Computed values

[rev-vdW-DF2] Pt2HfS2Se4 [C2/m, #12], two-dimensional crystal, 1 ML: ionization potential = 5.52 eV
[RS-DDH] ZrRbKCl4Br2 [I-4, #82]: calculated bandgap energy = 6.00 eV
[HSE06] Al3Pt5 [Pbam, #55], Ag on the Pt site (Ag_Pt) (next to 5 Al and 7 Pt), substituted fraction x = 1/20 (remark: doubtful: it includes the strain energy of another functional's geometry): substitutional energy = 1.53 eV
[r2SCAN+SOC] Ag5IrCa6 [C2/m, #12], Pt on the Ag site (Pt_Ag) (next to 8 Ca), substituted fraction x = 1/15: N(E) within ~0.4 eV of EF = 0.524 states/eV per atom
[r2SCAN+D3(BJ)] Na3HClF [C2/m, #12] (remark: doubtful: it includes the strain energy of another functional's geometry): enthalpy of formation = -1.74 eV atom⁻¹
[PBEsol] WV2Si6(001) surface [C222, #21], thickness t = 12.7 Å: net magnetic moment μ = 0.10 μB/atom
[LDA] WMoSSe3 [Pmm2], neutral Mo-on-Se antisite (site 2 of 3), 48-atom cell: net spin magnetisation per cell = 2 μB, maximum local spin moment = 1.750 μB
[HSE12s+SOC] YNi2Cu4 [I4/mmm]: calculated bandgap energy = 0.00 eV
[HISS] Hf3Se4Te2 [C2/m], neutral Hf vacancy (next to 3 Se and 3 Te), 27-atom cell: calculated largest Eg near the Fermi energy = 1.433 eV, calculated occupied-unoccupied gap = 1.433 eV
[r2SCAN+rVV10] tetragonal yttrium dicarbide(001) surface, thickness t = 9.2 Å: work function Φ = 4.32 eV
[SevenNet-0 (machine-learned potential)] Ce2SO3 [Pn-3m, #224]: enthalpy of formation = -2.71 eV atom⁻¹
[r²SCAN] CuNb4Si [P4/mcc, #124], Pd on the Cu site (Pd_Cu), substituted fraction x = 1/8: N(E) within ~0.4 eV of EF = 0.831 states/eV per atom
[SG4] GaCu2RhSc4(10-10) surface [R-3m, #166], thickness t = 4.0 Å: N(E) within ~0.2 eV of EF = 1.048 states/eV per atom
[HSE03] SnZrHf2S8 [Pm, #6]: calculated bandgap energy = 1.16 eV
[HSE06] Co6NbTi [Fm-3m, #225], neutral Co vacancy (V_Co), cell size N_atoms = 32: N(E) within ~0.4 eV of EF = 0.253 states/eV per atom, spin polarization P close to the Fermi level = -35.83 %, net spin magnetisation per cell = 18.14 μB, maximum local spin moment = 1.504 μB
[PBEsol] RuMoV2 [P4/mmm, #123]: N(E) within ~0.4 eV of EF = 0.667 states/eV per atom
[DD-RSH-CAM] wurtzite zinc(II) sulfide, Hf on the Zn site (Hf_Zn), substituted fraction x = 1/18 (remark: doubtful): net spin magnetisation per cell = 2 μB
[HSE06] AlInPSb [R3m, #160], Mg on the In site (Mg_In) (next to 4 Sb), substituted fraction x = 1/8 (remark: doubtful): net spin magnetisation per cell = 0.000 μB, maximum local spin moment = 0.000 μB
[PBEsol] Si2GeC3 [Cm, #8]: average volume per atom = 10.8 A^3/atom
[PET-OMat-S (machine-learned potential)] In2Hf [Cmmm, #65] (remark: without LO-TO splitting): ω_max(Γ) = 158 1/cm
[r²SCAN] In2Fe8Zr3Hf3 [Cm, #8]: volumetric mass density = 10.16 g/cm³, average nearest-neighbor distance ⟨dNN⟩ = 2.651 Å, lattice parameter a = 14.63 Å, b-axis lattice constant = 4.410 Å, cell length c = 7.641 Å, ∠(a, c) of the conventional cell = 100.0 deg
[LDA] Chevrel-phase Mo3S4, O on the S site (O_S) (4-fold site), substituted fraction x = 1/16 (remark: doubtful: it includes the strain energy of another functional's geometry): substitutional energy = -0.77 eV
[r2SCAN+D3(BJ)] TiS5 [Cmcm, #63], two-dimensional crystal, N = 2 layers (remark: doubtful): work function Φ = 5.24 eV
[LDA] IrCdRbCl6 [P312, #149]: calculated min. direct gap = 2.158 eV
[r²SCAN] Sn2YMg [P4/mmm, #123], neutral Mg vacancy (V_Mg), cell size N_atoms = 32: N(E) within ~0.4 eV of EF = 0.455 states/eV per atom
[r²SCAN] Ga2AsSb(100) surface [P21, #4], thickness t = 7.6 Å: average nearest-neighbor distance ⟨dNN⟩ = 2.572 Å, film thickness measured between the outermost atomic centers = 6.903 Å, minimum nearest-neighbour distance = 2.485 Å
[LDA] Nb2Zr3CN4 [Cm, #8]: N(E) within ~0.4 eV of EF = 0.351 states/eV per atom
[BEEF-vdW] Ca3Sb2P [P63, #173]: enthalpy of formation = -0.92 eV atom⁻¹
[AM05] HfZr3CN3 [Pm-3m], neutral N vacancy, 32-atom cell, from the pure elements (remark: doubtful: it includes the strain energy of another functional's geometry): formation energy = 3.41 eV
[SOGGA] SrZn3Ga9 [P-1], neutral Ga vacancy (next to 8 Ga, 2 Sr and 2 Zn), 26-atom cell, from the pure elements (remark: doubtful: it includes the strain energy of another functional's geometry): formation energy = 0.49 eV
[PBEsol] Mo6NbTaTi [Fmm2, #42]: N(E) within ~0.2 eV of EF = 0.657 states/eV per atom, Hill-averaged shear modulus GH = 91.76 GPa, E_Hill = 244.1 GPa, ν_VRH = 0.330, polycrystalline longitudinal sound velocity = 5.868 km s⁻¹, polycrystalline shear wave velocity = 2.956 km s⁻¹
[HSE12s] VMgO3(010) surface [Cmcm, #63], thickness t = 20.3 Å: maximum local spin moment = 0.800 μB